Calculated properties

| Compound | Space group | System | Functional | Remark | Result |
|---|---|---|---|---|---|
| Mo₂ReS₄Se₂ | Cm, no. 8 | biaxial ε∥ = +0.75%, (001) plane | r²SCAN+D3(BJ) | - | lattice parameter along the a axis 12.68 Å; lattice constant b 3.263 Å; lattice parameter c 9.673 Å; crystallographic density D$_x$ 6.448 g/cc; average distance from each atom to its closest neighbor 2.413 Å; shortest bond length from Se to its first coordination sphere 2.524 Å |
| Y2TeS | P63/mmc | - | r²SCAN | - | ΔE$_f$ -2.0 eV/atom |
| cubic RuYZn$_4$ | F$\bar{4}$3m | - | rev-vdW-DF2 | doubtful: it includes the strain energy of another functional's geometry | ΔE$_f$ -0.3 eV/atom |
| monoclinic GeO$_5$Sc$_2$ | C2/c | -1% uniaxial strain along [010] | r²SCAN+rVV10 | - | CBM effective mass 0.85 mₑ |
| NiRu | Pm-3m | - | LDA | - | volume per atom 12 A^3/atom |
| hexagonal CCuNSe | P6$_3$mc | - | r²SCAN | - | hole effective mass (harmonic mean over directions) 0.581 mₑ; median optical excitation energy 5.436 eV |
| tetragonal CaCr$_2$In$_4$ | I4/mmm | - | r²SCAN+rVV10 | not the ground state | ΔE$_f$ -0.1 eV/atom |
| rhombohedral Al$_4$Fe$_2$Mn | R$\bar{3}$m | - | PET-OMat-S (machine-learned potential) | - | Voigt–Reuss–Hill shear modulus 45.41 GPa; VRH Young's modulus 121.4 GPa; elastic constant C$_{11}$ 239.8 GPa; elastic constant C$_{12}$ 88.23 GPa; elastic constant C$_{13}$ 76.02 GPa; elastic constant C$_{33}$ 173.1 GPa |